Computed values

## tin(IV) sulfide (Fd-3m, No. 227), (001) face, t_film = 7.8 Å
PBEsol results
average nearest-neighbor distance: 2.512 Å
vertical distance between the film's topmost and bottommost nuclei: 5.642 Å
smallest interatomic separation: 2.463 Å